First-principles data

Compound	Symmetry	Case	Functional	Remark	Result
Cd5STe3Se	Cm	-	PET-MAD-S 1.6 (machine-learned potential)	-	elastic Debye temperature 214.5 K
TiNbSi	P-62m	-	PET-MAD-S 1.6 (machine-learned potential)	-	lowest optical phonon at the zone centre (negative if imaginary) 152.3 cm⁻¹
Sc8Si3Te4Se	R-3m	-	r²SCAN+SOC	-	density of states within about 0.4 eV of the Fermi level 0.332 states/eV per atom
KNiIrCl6	P312	neutral H interstitial, 27-atom cell	PBEsol+DMFT	-	largest lasting moment of a d shell in the paramagnet 1.887 μB; largest instantaneous moment of a d shell 1.919 μB
Ir3Rh5Co8	P3m1	-	hybrid DFT (HSE06)	doubtful: the cell isn't fully relaxed	density of states within about 0.4 eV of the Fermi level 0.523 states/eV per atom; spin polarisation near the Fermi level -14.96 %; largest spin moment on one atom 2.372 μB
Hg3ZnS2Se2	Cmm2	neutral Zn vacancy, 32-atom cell, from the pure elements	r²SCAN+SOC	doubtful: it includes the strain energy of another functional's geometry	formation energy 3.41 eV
NbPtGe	P21/m	neutral Nb vacancy defect (next to 5 Ge and 5 Pt), cell size N_atoms = 36	DFT (PBEsol)	-	density of states within about 0.4 eV of the Fermi level 0.572 states/eV per atom
InGaNAs	Pmc21	C substituting for N, 1 out of 8	hybrid DFT (HSE06)	-	computed gap between filled and empty levels 0.000 eV
Rb2LaOsO6	Fm-3m	-	MACE-MPA-0 (machine-learned potential)	-	longitudinal speed of sound in a polycrystal 5.160 km/s; transverse speed of sound in a polycrystal 2.746 km/s; elastic Debye temperature 361.7 K
NbSe2IBr	P-1	S substituting for I, 1 out of 6	r²SCAN+D3(BJ)	-	lattice constant a 6.799 Å; lattice constant b 6.853 Å; lattice constant c 7.648 Å; mean distance from the doped site to its 2 nearest neighbours 2.494 Å; change in volume per atom -1.476 %
CuAsSe(100) surface	Pnma	5.8 Å slab	DFT (r2SCAN)	-	mean distance to the nearest neighbour 2.325 Å; distance between the film's outermost nuclei 4.069 Å; shortest distance between two atoms 2.317 Å
Pb3SSe2(010) surface	P21/m	4.3 Å slab	WC	-	ionization potential 4.71 eV
AlB2P2As	C2	-	hybrid DFT (HSE06)	-	lattice constant a 10.78 Å; lattice constant b 4.937 Å; lattice constant c 7.002 Å
Zn6S5Se	Pm	neutral S vacancy defect (site 4 of 5), 24-atom cell, μi = μi(pure element)	DFT (PBEsol)	-	formation energy 3.82 eV
Na6MgSn2(010) surface	C2/m	10.9 Å slab	r²SCAN+SOC	doubtful: it includes the strain energy of another functional's geometry	surface energy 0.39 J/m2
AgBi3O4Br2	Amm2	Ge substituting for Bi (site 2 of 3), 1 out of 9	hybrid DFT (HSE06)	-	computed widest gap near the Fermi level 1.739 eV; computed gap between filled and empty levels 1.739 eV; net spin moment of the cell 1 μB; largest spin moment on one atom 0.195 μB
RbVBr3	-	thin (10-10)-oriented layer, slab thickness of about 13 Å	DFT (PBEsol)	-	largest spin moment on one atom 2.591 μB
Ag2ZnF5(001) surface	Cmcm	10.6 Å slab	DFT (r2SCAN)	-	work function 7.15 eV
neodymium phosphide	Fm-3m	-	LDA+U+SOC	-	computed band gap 0.00 eV
Co4Ni5Pt	Amm2	-	hybrid DFT (HSE06)	doubtful: it includes the strain energy of another functional's geometry	formation energy -0.17 eV/atom
Au3In5Sb(010) surface	Imm2	13.9 Å slab	hybrid DFT (HSE06)	-	computed band gap 0.00 eV
Hf3NbC2Si2(11-20) surface	P3m1	4.8 Å slab	DFT (r2SCAN)	-	mean distance to the nearest neighbour 2.240 Å; distance between the film's outermost nuclei 3.310 Å; shortest distance between two atoms 2.040 Å
PdAl6Ge2	P31m	neutral Ge vacancy defect, cell size N_atoms = 27	MN15-L	-	density of states within about 0.4 eV of the Fermi level 0.268 states/eV per atom
Ti2Ru3IrAl2	P4/mmm	neutral antisite Ti on the Ru sublattice (next to 8 Ti), 32-atom cell, μi = μi(pure element)	optB86b-vdW	doubtful: it includes the strain energy of another functional's geometry	formation energy 1.81 eV